First-principles data

Within DFT-r2SCAN, MgHgSi2Sb4 (space group I-4) is found to have a reciprocal of the direction-averaged inverse hole effective mass of 0.115 m₀, a G_VRH of 24.39 GPa, a Hill Young's modulus E_H of 62.96 GPa, a c11 of 74.38 GPa and a c12 of 38.05 GPa.
chalcopyrite BeSnAs2 was studied in DFT-PBEsol (remark: without LO-TO splitting), where its maximum zone-center phonon frequency (no LO-TO splitting) equals 534 1/cm.
Within DFT-HSE06, CuAl2AsSe2 (space group I-4m2) is found to have an a-axis length of 3.960 Å, a lattice parameter c of 17.04 Å, a density ρ of 4.355 g/cm^3 and an average nearest-neighbor distance ⟨d_NN⟩ of 2.433 Å.
orthorhombic Cu2GeSe3 was studied in PET-MAD-S 1.6 (machine-learned potential), where its minimum optical phonon frequency ω_min at the Γ point (imaginary modes negative) equals 55.00 1/cm.
Within PBEsol+U, anti-CdI2-type Ti2O (+2% [1-100] uniaxial strain) is found to have a density of states within about 0.2 eV of the Fermi energy of 0.369 states/eV per atom, a mean magnitude of the group velocity on the Fermi surface of 3.821 10⁵ m/s, an energy difference ΔE with respect to the unstrained lattice of 4.018 meV per atom and a uniaxial stress σ (positive in tension) of 5.347 GPa.
KLuSe2 (space group P-3m1) was studied in r²SCAN+D3(BJ), where its low-frequency dielectric constant equals 11.1.
half-Heusler TiIrSb was studied in AM05, where its formation enthalpy equals -0.79 eV/atom.
Within DFT-PBEsol, Ca2Co3Au (space group R-3m) (biaxially strained by -1% in the (10-10) plane) is found to have a density of states within about 0.2 eV of the Fermi energy of 0.834 states/eV per atom, a spin polarization ratio near the Fermi energy of -53.91 %, a largest local magnetic moment (spin contribution) of 1.386 μ_B, an energy difference ΔE with respect to the unstrained lattice of 1.736 meV per atom and a mean in-plane stress (negative in compression) of -1.724 GPa.